{"formula": "C4H12P10S8", "sg": "#2", "case": "at 1 GPa", "xc": "rVV10", "remark": "without LO-TO splitting", "highest Γ-point phonon frequency [cm-1]": 2610}
{"formula": "In4Ga2Te3Se3", "sg": "#156", "case": "+2.4% biaxial strain in the (0001) plane", "xc": "rev-vdW-DF2", "strain energy per atom [meV atom⁻¹]": 6.947, "average in-plane normal stress (+ tensile, − compressive) [GPa]": 1.522}
{"formula": "SiSSe", "sg": "#25", "xc": "r2SCAN+D3(BJ)", "E_f [eV/atom]": -0.59}
{"formula": "matlockite-type BaFBr", "sg": "#129", "xc": "DFT (PBEsol)", "remark": "without LO-TO splitting", "highest Γ-point phonon frequency [cm-1]": 264}